We ran r2SCAN+rVV10 on the (01-18) surface of HgCdSeS (R3m) (ending in HgCdSeS over HgCdSeS, from the bulk band edges) and found that its conduction band minimum below the vacuum level is 5.39 eV.
When aluminum replacing zirconium (AlZr) in SrZr₄(PO₄)₆ (R3̄, no. 148) (Wyckoff position 6c at (0, 0, 0.15)) is calculated with r2SCAN with HSE06 band edges (remark: further charges may be stable), the number of unpaired electrons in the 0 charge state is 1 and the number of unpaired electrons in the -1 charge state is 0.00.